DFT results

r²SCAN run on wurtzite ZnO with Mg on 25% of the cation sites, with the dopants filling whole columns along c, stress-free, Zn36Mg12O48 cell, uniform polarization reversal through the layered hexagonal structure (remark: not checked against measurements) finished: polarization reversal barrier = 77.7 meV per formula unit, reaction energy of polarization switching, E_final − E_initial, without dopant rearrangement = 0.0 meV per formula unit